compound	symmetry	system	method	mean electron mass [m_e]
Xe	Fm-3m	at 8 GPa	HSE06+D3	0.40
Rb3VTe4	I-43m	-	vdW-DF3-opt2	0.82
Sb4Ta2O11	P-1	+3% biaxial strain parallel to (001)	GGA-PBEsol	0.95
Ge8H26Al2N4	P-1	-	HSE	0.57